First-principles data

- ordered Mg₀.₂₅Zn₀.₇₅SiN₂ (space group P1, no. 1): PBE mean distance from Mg to its 4 nearest neighbours 2.088 Å
- Mg₂Zn₄S₃Te₃ (space group Cm, no. 8): r2SCAN mean distance from Mg to its 4 nearest neighbours 2.630 Å, mean distance from Zn to its 4 nearest neighbours 2.506 Å
- ordered Mg₀.₅Cd₀.₅ZnGeO₄ (space group Imm2, no. 44): PBEsol mean distance from Mg to its 4 nearest neighbours 2.032 Å
- MgZn₂Si₂GeP₆ (space group Cm, no. 8): r2SCAN mean distance from Mg to its 4 nearest neighbours 2.457 Å, mean distance from Zn to its 4 nearest neighbours 2.324 Å
- ordered Hg₀.₂₅Mg₀.₂₅Zn₀.₅S₀.₅Se₀.₅ (space group Ima2, no. 46): PBEsol mean distance from Mg to its 4 nearest neighbours 2.498 Å
- Mg4SSeTe2 (space group Pm): PBEsol mean distance from Mg to its 4 nearest neighbours 2.651 Å
- ordered Mg₀.₅Zn₀.₅In₀.₅Al₁.₅O₄ (space group Cm, no. 8): PBE mean distance from Mg to its 4 nearest neighbours 1.963 Å, mean distance from Zn to its 4 nearest neighbours 1.983 Å
- Na₂MgSiO₄ (space group Pc, no. 7): r2SCAN mean distance from Mg to its 4 nearest neighbours 1.944 Å